First-principles data

Within PBEsol on rescaled r2SCAN geometries, a free-standing 2.99 nm thick (0001) film of ruthenium metal (P63/mmc) (thickness: 14 atomic layers, top-side adsorbate: ordered O at 7.9 atoms/nm², temperature: 300 K, transport direction: [11-20]) (remark: not checked against measurements; a slightly lower magnetic state may exist) is found to have a ballistic conductance per width of 49.9 G₀/nm, a ballistic conductance per cross-sectional area of 1.30 ×10¹⁵ S/m², a ratio to the bulk's ballistic conductance per area of 0.886, a ratio to the bulk's conductivity (at the same constant relaxation time) of 0.684 and a ratio to the clean film's ballistic conductance (along the same crystal direction) of 0.861. A free-standing 0.57 nm thick (110) film of copper dialuminide (I4/mcm) ([001] transport at 300 K, 5-atomic-layer slab with two Al-terminated surfaces, each cleaved 1.35 Å above the underlying Al layer, top side carrying an ordered H adlayer of 4.9 × 10¹⁴ atoms/cm²) was studied in r2SCAN meta-GGA (remark: not checked against measurements), where its ballistic conductance per width equals 5.07 G₀/nm, its ballistic conductance per cross-sectional area equals 0.694 ×10¹⁵ S/m², its ratio to the bulk's ballistic conductance per area equals 0.623, its ratio to the bulk's conductivity (at the same constant relaxation time) equals 0.360 and its ratio to the clean film's ballistic conductance (along the same crystal direction) equals 0.780. A free-standing 0.78 nm thick (001) film of MoSi2 (I4/mmm) (6 atomic layers, both faces Si-terminated and cut 1.29 Å above the next Mo layer, with 9.7 N atoms/nm² adsorbed in an ordered layer on the top face, 300 K, current along [010]) was studied in r2SCAN meta-GGA (remark: not checked against measurements), where its ballistic conductance per width (Fermi level shifted by -0.2 eV) equals 2.87 G₀/nm, its ballistic conductance per width (Fermi level shifted by -0.1 eV) equals 3.71 G₀/nm, its ballistic conductance per width (Fermi level shifted by +0.1 eV) equals 5.83 G₀/nm and its ballistic conductance per width (Fermi level shifted by +0.2 eV) equals 5.81 G₀/nm. A free-standing 0.67 nm thick (110) film of molybdenum (Im-3m) (thickness: 3 atomic layers, top-side adsorbate: ordered F at 7.1 atoms/nm², temperature: 300 K, transport direction: [1-1-1]) was studied in PBEsol on rescaled r2SCAN geometries (remark: not checked against measurements), where its ballistic conductance per width equals 8.65 G₀/nm, its ballistic conductance per cross-sectional area equals 1.01 ×10¹⁵ S/m², its ratio to the bulk's ballistic conductance per area equals 0.782, its ratio to the bulk's conductivity (at the same constant relaxation time) equals 0.513 and its ratio to the clean film's ballistic conductance (along the same crystal direction) equals 0.614. A free-standing 0.78 nm thick (111) film of ruthenium aluminide (Pm-3m) (thickness 9 atomic layers, two Al-terminated surfaces, plus an ordered top-side N adlayer, areal density 6.5 at./nm², T = 300 K, I ∥ [1-21]) was studied in r2SCAN meta-GGA (remark: not checked against measurements; the adsorbed layer is unstable against desorbing as molecules), where its ballistic conductance per width equals 4.25 G₀/nm, its ballistic conductance per cross-sectional area equals 0.425 ×10¹⁵ S/m², its ratio to the bulk's ballistic conductance per area equals 0.311, its ratio to the bulk's conductivity (at the same constant relaxation time) equals 0.166 and its ratio to the clean film's ballistic conductance (along the same crystal direction) equals 0.849. A free-standing 1.78 nm thick (101) film of tungsten disilicide (I4/mmm) (slab of 18 atomic planes cleaved to leave Si 0.99 Å above the underlying W plane on each face, conduction along [1-1-1] at 300 K) was studied in PBEsol + non-self-consistent spin-orbit coupling on rescaled r2SCAN geometries (remark: not checked against measurements), where its ballistic conductance per width equals 7.48 G₀/nm, its ballistic conductance per cross-sectional area equals 0.325 ×10¹⁵ S/m², its ratio to the bulk's ballistic conductance per area equals 1.99 and its ratio to the bulk's conductivity (at the same constant relaxation time) equals 0.856. Within PBEsol on rescaled r2SCAN geometries, a free-standing 0.67 nm thick (110) film of rhodium metal (Fm-3m) (thickness: 5 atomic layers, top-side adsorbate: ordered F at 9.8 atoms/nm², temperature: 300 K, transport direction: [001]) (remark: not checked against measurements; functionals differ widely on its moments) is found to have a ballistic conductance per width (Fermi level shifted by -0.2 eV) of 7.93 G₀/nm, a ballistic conductance per width (Fermi level shifted by -0.1 eV) of 7.11 G₀/nm, a ballistic conductance per width (Fermi level shifted by +0.1 eV) of 9.05 G₀/nm and a ballistic conductance per width (Fermi level shifted by +0.2 eV) of 8.88 G₀/nm. Within PBEsol + non-self-consistent spin-orbit coupling on rescaled r2SCAN geometries, a free-standing 0.63 nm thick (001) film of iridium monosilicide (Pnma) (slab of 8 atomic planes cleaved to leave Si 0.89 Å above the underlying Ir plane on each face, conduction along [010] at 300 K) (remark: not checked against measurements; very sensitive to the Fermi level) is found to have a ballistic conductance per width (Fermi level shifted by -0.2 eV) of 4.89 G₀/nm, a ballistic conductance per width (Fermi level shifted by -0.1 eV) of 4.36 G₀/nm, a ballistic conductance per width (Fermi level shifted by +0.1 eV) of 4.46 G₀/nm and a ballistic conductance per width (Fermi level shifted by +0.2 eV) of 5.33 G₀/nm. A free-standing 3 nm thick (100) film of nickel monoaluminide (Pm-3m) (thickness 21 atomic layers, two Al-terminated surfaces, T = 300 K, I ∥ [010]) was studied in PBEsol on rescaled r2SCAN geometries (remark: not checked against measurements), where its ballistic conductance per width equals 38.4 G₀/nm, its ballistic conductance per cross-sectional area equals 0.990 ×10¹⁵ S/m², its ratio to the bulk's ballistic conductance per area equals 0.995 and its ratio to the bulk's conductivity (at the same constant relaxation time) equals 0.966. Within r2SCAN meta-GGA, a free-standing 0.72 nm thick (100) film of copper (Fm-3m) (thickness: 4 atomic layers, top-side adsorbate: ordered O at 7.8 atoms/nm², temperature: 300 K, transport direction: [011]) (remark: not checked against measurements) is found to have a ballistic conductance per width (Fermi level shifted by -0.2 eV) of 6.37 G₀/nm, a ballistic conductance per width (Fermi level shifted by -0.1 eV) of 7.09 G₀/nm, a ballistic conductance per width (Fermi level shifted by +0.1 eV) of 8.01 G₀/nm and a ballistic conductance per width (Fermi level shifted by +0.2 eV) of 8.39 G₀/nm. A free-standing 0.68 nm thick (110) film of Ir (Fm-3m) (5 atomic layers, with 9.5 F atoms/nm² adsorbed in an ordered layer on the top face, 300 K, current along [1-10]) was studied in r2SCAN meta-GGA (remark: not checked against measurements; magnetic here, unlike the bulk, perhaps spuriously; functionals differ widely on its moments), where its ballistic conductance per width equals 10.9 G₀/nm, its ballistic conductance per cross-sectional area equals 1.24 ×10¹⁵ S/m², its ratio to the bulk's ballistic conductance per area equals 0.620, its ratio to the bulk's conductivity (at the same constant relaxation time) equals 0.444, its share of the ballistic conductance in the majority spin channel equals 51 % and its ratio to the clean film's ballistic conductance (along the same crystal direction) equals 0.848. Within PBEsol on rescaled r2SCAN geometries, a free-standing 1.23 nm thick (111) film of CoSi2 (Fm-3m) (12 atomic layers, both faces Si-terminated and cut 0.77 Å above the next Co layer, with 8.2 H atoms/nm² adsorbed in an ordered layer on the top face, 300 K, current along [1-21]) (remark: not checked against measurements) is found to have a ballistic conductance per width of 11.4 G₀/nm, a ballistic conductance per cross-sectional area of 0.721 ×10¹⁵ S/m², a ratio to the bulk's ballistic conductance per area of 0.880, a ratio to the bulk's conductivity (at the same constant relaxation time) of 0.674 and a ratio to the clean film's ballistic conductance (along the same crystal direction) of 0.843. Within RPBE on rescaled PBEsol geometries, a free-standing 2.94 nm thick (100) film of platinum (Fm-3m) (15 atomic layers thick, [001] transport direction, T = 300 K) (remark: not checked against measurements) is found to have a ballistic conductance per width of 63.3 G₀/nm, a ballistic conductance per cross-sectional area of 1.64 ×10¹⁵ S/m², a ratio to the bulk's ballistic conductance per area of 0.796 and a ratio to the bulk's conductivity (at the same constant relaxation time) of 0.632. Within r2SCAN meta-GGA, a free-standing 2.34 nm thick (001) film of TiSi2 (Fddd) (with a the shortest axis and c the longest, 11 atomic layers, 300 K, current along [1-10]) (remark: not checked against measurements) is found to have a ballistic conductance per width (Fermi level shifted by -0.2 eV) of 14.2 G₀/nm, a ballistic conductance per width (Fermi level shifted by -0.1 eV) of 13.0 G₀/nm, a ballistic conductance per width (Fermi level shifted by +0.1 eV) of 12.5 G₀/nm and a ballistic conductance per width (Fermi level shifted by +0.2 eV) of 13.8 G₀/nm. A free-standing 0.54 nm thick (010) film of PtSi (Pnma) (3 atomic layers, 300 K, current along [001]) was studied in PBEsol on rescaled r2SCAN geometries (remark: not checked against measurements), where its ballistic conductance per width (Fermi level shifted by -0.2 eV) equals 3.38 G₀/nm, its ballistic conductance per width (Fermi level shifted by -0.1 eV) equals 3.35 G₀/nm, its ballistic conductance per width (Fermi level shifted by +0.1 eV) equals 3.08 G₀/nm and its ballistic conductance per width (Fermi level shifted by +0.2 eV) equals 3.23 G₀/nm. A free-standing 0.72 nm thick (110) film of scandium trialuminide (Pm-3m) (thickness 5 atomic layers, two Al-terminated surfaces, T = 300 K, I ∥ [1-10]) was studied in RPBE on rescaled r2SCAN geometries (remark: not checked against measurements), where its ballistic conductance per width equals 6.20 G₀/nm, its ballistic conductance per cross-sectional area equals 0.657 ×10¹⁵ S/m², its ratio to the bulk's ballistic conductance per area equals 1.17 and its ratio to the bulk's conductivity (at the same constant relaxation time) equals 0.838. A free-standing 1.77 nm thick (001) film of NbAs (I41md) (12 atomic layers, unlike faces with the top one Nb-terminated, with 8.3 O atoms/nm² adsorbed in an ordered layer on the top face, 300 K, current along the more conductive in-plane <100> axis) was studied in RPBE on rescaled r2SCAN geometries (remark: not checked against measurements), where its ballistic conductance per width (Fermi level shifted by -0.2 eV) equals 6.98 G₀/nm, its ballistic conductance per width (Fermi level shifted by -0.1 eV) equals 6.43 G₀/nm, its ballistic conductance per width (Fermi level shifted by +0.1 eV) equals 4.95 G₀/nm and its ballistic conductance per width (Fermi level shifted by +0.2 eV) equals 5.24 G₀/nm. Within PBEsol + non-self-consistent spin-orbit coupling on rescaled r2SCAN geometries, a free-standing 1.06 nm thick (110) film of Ir-Al compound IrAl (Pm-3m) (thickness: 5 atomic layers, top-side adsorbate: ordered H at 7.9 atoms/nm², temperature: 300 K, transport direction: [1-10]) (remark: not checked against measurements) is found to have a ballistic conductance per width of 5.73 G₀/nm, a ballistic conductance per cross-sectional area of 0.420 ×10¹⁵ S/m², a ratio to the bulk's ballistic conductance per area of 1.37, a ratio to the bulk's conductivity (at the same constant relaxation time) of 1.43 and a ratio to the clean film's ballistic conductance (along the same crystal direction) of 1.10. A free-standing 1.75 nm thick (0001) film of molybdenum phosphide (P-6m2) (thickness 11 atomic layers, two Mo-terminated surfaces, plus an ordered top-side N adlayer, areal density 5.5 at./nm², T = 300 K, I ∥ [1-100]) was studied in PBEsol + non-self-consistent spin-orbit coupling on rescaled r2SCAN geometries (remark: not checked against measurements), where its ballistic conductance per width (Fermi level shifted by -0.2 eV) equals 12.0 G₀/nm, its ballistic conductance per width (Fermi level shifted by -0.1 eV) equals 11.3 G₀/nm, its ballistic conductance per width (Fermi level shifted by +0.1 eV) equals 10.4 G₀/nm and its ballistic conductance per width (Fermi level shifted by +0.2 eV) equals 10.4 G₀/nm. A free-standing 0.77 nm thick (111) film of rhodium aluminide (Pm-3m) (thickness 9 atomic layers, two Al-terminated surfaces, T = 300 K, I ∥ [10-1]) was studied in PBEsol + non-self-consistent spin-orbit coupling on rescaled r2SCAN geometries (remark: not checked against measurements), where its ballistic conductance per width equals 5.54 G₀/nm, its ballistic conductance per cross-sectional area equals 0.555 ×10¹⁵ S/m², its ratio to the bulk's ballistic conductance per area equals 1.32 and its ratio to the bulk's conductivity (at the same constant relaxation time) equals 1.21. Within RPBE on rescaled PBEsol geometries, a free-standing 1.78 nm thick (0001) film of cobalt (P63/mmc) (9 atomic layers thick, [1-100] transport direction, T = 300 K) (remark: not checked against measurements) is found to have a ballistic conductance per width of 25.1 G₀/nm, a ballistic conductance per cross-sectional area of 1.06 ×10¹⁵ S/m², a ratio to the bulk's ballistic conductance per area of 1.03, a ratio to the bulk's conductivity (at the same constant relaxation time) of 1.07 and a share of the ballistic conductance in the majority spin channel of 44 %. A free-standing 0.8 nm thick (110) film of CoAl (Pm-3m) (4 atomic layers, with 8.9 F atoms/nm² adsorbed in an ordered layer on the top face, 300 K, current along [1-10]) was studied in r2SCAN on rescaled PBEsol geometries (remark: not checked against measurements), where its ballistic conductance per width (Fermi level shifted by -0.2 eV) equals 5.38 G₀/nm, its ballistic conductance per width (Fermi level shifted by -0.1 eV) equals 5.46 G₀/nm, its ballistic conductance per width (Fermi level shifted by +0.1 eV) equals 3.87 G₀/nm and its ballistic conductance per width (Fermi level shifted by +0.2 eV) equals 3.14 G₀/nm. Within PBEsol on rescaled r2SCAN geometries, a free-standing 1.74 nm thick (110) film of Ag (Fm-3m) (12 atomic layers, 300 K, current along [001]) (remark: not checked against measurements) is found to have a ballistic conductance per width of 17.2 G₀/nm, a ballistic conductance per cross-sectional area of 0.775 ×10¹⁵ S/m², a ratio to the bulk's ballistic conductance per area of 0.890 and a ratio to the bulk's conductivity (at the same constant relaxation time) of 0.748. Within PBEsol + non-self-consistent spin-orbit coupling on rescaled r2SCAN geometries, a free-standing 1.15 nm thick (111) film of niobium metal (Im-3m) (12 atomic layers thick, [10-1] transport direction, T = 300 K) (remark: not checked against measurements; functionals differ widely on its moments) is found to have a ballistic conductance per width (Fermi level shifted by -0.2 eV) of 12.2 G₀/nm, a ballistic conductance per width (Fermi level shifted by -0.1 eV) of 8.26 G₀/nm, a ballistic conductance per width (Fermi level shifted by +0.1 eV) of 7.72 G₀/nm and a ballistic conductance per width (Fermi level shifted by +0.2 eV) of 8.33 G₀/nm.